Computed values

With r2SCAN, we obtain for Rb3SeF7 (#127) a calculated min. direct gap of 4.86 eV.
Calculations on (C6H8N4)I2 (#12) with HSE06 yield a calculated min. direct gap of 3.83 eV, a calculated band gap in the presence of spin-orbit coupling of 3.53 eV and a calculated E_g^dir (with SOC) of 3.59 eV.
With HSE06, we obtain for NaSr3SbO6 (R-3c) a calculated min. direct gap of 5.04 eV, a calculated band gap in the presence of spin-orbit coupling of 4.82 eV and a calculated E_g^dir (with SOC) of 5.04 eV.
With HSE06, we obtain for Rb2PoI6 (I4/m) a calculated min. direct gap of 2.62 eV, a calculated band gap in the presence of spin-orbit coupling of 1.54 eV and a calculated E_g^dir (with SOC) of 1.66 eV.